Calculated properties

Q: What does rev-vdW-DF2 give for the reaction Ir(EtCp)(cod)* → Ir(EtCp)* + cod* on Ir(211) precovered with 7.7 O per nm² (1.82 nm² cell, cod: 1,5-cyclooctadiene) (remark: this method missed its lab check on clean surfaces' barriers; any barrier to entering the layer is left out)?
A: The transition-state energy relative to the gas-phase reactant is -0.91 eV.

Task: estimate the optB88-vdW//rev-vdW-DF2 result for the reaction Mo((CH3)3CN)2(N(CH3)2)2* → Mo((CH3)3CN)2(N(CH3)2)* + N(CH3)2* on Mo(321) precovered with 1.8 (CH3)3CN per nm² (supercell area of 1.67 nm²) (remark: the same calculation in rev-vdW-DF2 missed its lab check on clean surfaces' barriers).
Answer: transition-state energy relative to the gas-phase reactant -3.39 eV and transition-state destabilisation relative to the clean surface, both energies referenced to the gas (positive = less stable) 0.99 eV

Task: estimate the optB88-vdW//rev-vdW-DF2 result for the dissociation of adsorbed RhCl(CO)2 into adsorbed Rh(CO)2 and Cl on Al/Rh-terminated RhAl(110) at a preadsorbed Rh coverage of 15.8 nm⁻² (supercell area of 1.01 nm²) (remark: the same calculation in rev-vdW-DF2 missed its lab check on clean surfaces' barriers).
Answer: transition-state energy relative to the gas-phase reactant -3.89 eV

Q: What does rev-vdW-DF2 give for the decomposition of SiCl4* to SiCl3* + Cl* over silicon-terminated Mo3Si(110) with preadsorbed oxygen (16.3 atoms/nm²) (supercell area of 1.35 nm²) (remark: this method missed its lab check on clean surfaces' barriers; the barrier may be too high, as the path starts above the reactants' lowest state; the surface itself rearranges; counts from the reactant's rearranged layer; the top may be too high, as its layer is in a higher form than the reactant's; the search may have missed a lower arrangement of the layer; may include a further rebuilding of the surface; the barrier may be too low, as DFT didn't follow the whole path; a lower path may have been missed)?
A: The transition-state energy relative to the gas-phase reactant is 1.13 eV.

Task: estimate the RPBE//rev-vdW-DF2 result for the reaction HI* → H* + I* on Ru(0001) precovered with 1.9 chd per nm² (1.59 nm² cell, chd: 1,3-cyclohexadiene) (remark: any barrier to entering the layer is left out; the saddle is mainly another motion than the bond's breaking).
Answer: transition-state energy relative to the gas-phase reactant 0.12 eV

Task: estimate the r²SCAN+rVV10//rev-vdW-DF2 result for the Al(C2H5)3* → Al(C2H5)2* + C2H5* step on an Al-terminated θ-CuAl2(001) slab carrying 2.2 co-adsorbed hfac per nm² (1.83 nm² cell, hfac: hexafluoroacetylacetonate) (remark: the same calculation in rev-vdW-DF2 missed its lab check on clean surfaces' barriers; the barrier may be too high, as the path starts above the reactants' lowest state; the surface itself rearranges; counts from the reactant's rearranged layer; the top may be too high, as its layer is in a higher form than the reactant's; the search may have missed a lower arrangement of the layer; any barrier to entering the layer is left out; only an estimate, as no saddle converged).
Answer: transition-state energy relative to the gas-phase reactant -0.40 eV

Task: estimate the rev-vdW-DF2 result for the decomposition of Co(CO)3(NO)* to Co(CO)2(NO)* + CO* on CH3CH(CH2)CH3-covered Al/Co-terminated CoAl(110) at 2.2 CH3CH(CH2)CH3/nm² (supercell area of 0.91 nm²) (remark: this method missed its lab check on clean surfaces' barriers; any barrier to entering the layer is left out; the saddle is mainly another motion than the bond's breaking).
Answer: transition-state energy relative to the gas-phase reactant -2.89 eV

Q: What does rev-vdW-DF2 give for the reaction HF* → F* + H* on Al-terminated Al3Ta(110) precovered with 17.2 F per nm² (1.4 nm² cell) (remark: this method missed its lab check on clean surfaces' barriers; the layer has a lower arrangement that the search missed; the surface itself rearranges; counts from the reactant's rearranged layer; the top may be too high, as its layer is in a higher form than the reactant's; may include a further rebuilding of the surface; the layer is metastable)?
A: The transition-state energy relative to the gas-phase reactant is 0.67 eV.

Task: estimate the optB88-vdW//rev-vdW-DF2 result for the reaction Rh(C2H4)2(acac)* → Rh(C2H4)2* + acac* on Rh(111) precovered with 10.2 O per nm² (1.57 nm² cell, acac: acetylacetonate) (remark: the same calculation in rev-vdW-DF2 missed its lab check on clean surfaces' barriers).
Answer: transition-state energy relative to the gas-phase reactant -0.12 eV

Q: What does r²SCAN+rVV10//rev-vdW-DF2 give for the reaction Si3H8* → SiH3SiH2* + SiH3* on Si-terminated MnP-type RhSi(011) (axes b < a < c) precovered with 10.1 F per nm² (supercell area of 1.58 nm²) (remark: the same calculation in rev-vdW-DF2 missed its lab check on clean surfaces' barriers; the layer has a lower arrangement that the search missed; the surface itself rearranges; counts from the reactant's rearranged layer; the top may be too high, as its layer is in a higher form than the reactant's; may include a further rebuilding of the surface; only an estimate, as no saddle converged)?
A: The transition-state energy relative to the gas-phase reactant is 0.37 eV.

Q: What does r²SCAN+rVV10//rev-vdW-DF2 give for the reaction ScCp2Cl* → ScCpCl* + (Cp)* on Al/Sc-terminated Al3Sc(111) precovered with 2.5 (Cp) per nm² (2.03 nm² cell) (remark: the same calculation in rev-vdW-DF2 missed its lab check on clean surfaces' barriers; the path may rise further; a lower path may have been missed; only an estimate, as no saddle converged; DFT didn't follow the whole path)?
A: The transition-state energy relative to the gas-phase reactant is 0.42 eV.

Task: estimate the r²SCAN+rVV10//rev-vdW-DF2 result for the reaction Al(CH3)3* → Al(CH3)2* + CH3* on Al-terminated γ-TiAl(110) precovered with 8.8 CH3 per nm² (1.37 nm² cell) (remark: the same calculation in rev-vdW-DF2 missed its lab check on clean surfaces' barriers; the layer has a lower arrangement that the search missed; the saddle has no imaginary mode on a rigid slab; the surface itself rearranges; the layer rearranges into a higher form than its reference, and a lower one may exist; the search may have missed a lower arrangement of the layer; may include a further rebuilding of the surface; the layer is metastable; the slab's lower magnetic state isn't used).
Answer: transition-state energy relative to the gas-phase reactant 1.00 eV